Computed values

compound, case, theory, remark, result
ZrO2 glass, "As atom occupying a Zr site, site average", hybrid DFT (HSE06), this method missed its lab check; a learned potential made the glass, vertical level above valence band (charge 0 to +1) 1.15 eV; vertical level below conduction band (charge 0 to +1) 4.05 eV; vertical level above valence band (charge 0 to -1) 3.67 eV; vertical level below conduction band (charge 0 to -1) 1.54 eV; vertical level above valence band (charge -1 to 0) 0.74 eV; vertical level below conduction band (charge -1 to 0) 4.46 eV
SiO2 glass, "Se atom occupying a Si site, site average", hybrid DFT (HSE06), this method missed its lab check; a learned potential made the glass; HSE06 spreads holes too much in silica; only 3 of 6 sites gave a value; often inside a band, vertical level above valence band (charge +1 to +2) -1.31 eV; vertical level below conduction band (charge +1 to +2) 8.80 eV